Computed values

formula, space group, case, functional, remark, isotropic ²⁹Si hyperfine coupling a [MHz], axial ²⁹Si hyperfine coupling b (A∥ = a + 2b) [MHz]
4H-SiC, P63mc, "Cd on Si's site, 4H polytype, charge +1, spin 3/2, on the hexagonal site of Si, about C3v symmetry, nucleus: Si with 4 C at 1.86 to 1.88 Å, 1.86 Å from the atom with the most spin, mean of 3 alike, the lower in isotropic coupling's size of 2 such", hybrid DFT (HSE06), the isotropic part lacks core polarization, 7.08, -0.24
diamond cubic silicon, Fd-3m, "Ti interstitial defect (Ti_i), charge 0, spin 1, about C3v symmetry, nucleus: Si with 4 Si at 2.35 to 2.36 Å, 4.52 Å from the atom with the most spin, mean of 3 alike", PBEsol on HSE06 geometries, the ground state is unsure; the isotropic part lacks core polarization, 3.58, -0.10
beta-silicon nitride, P6_3/m, "Rh substituting for Si (Rh_Si), charge 0, spin 1/2, about Cs symmetry, nucleus: Si with 4 N at 1.71 to 1.72 Å, 3.11 Å from the atom with the most spin", hybrid DFT (HSE06), the isotropic part lacks core polarization, -9.98, -1.73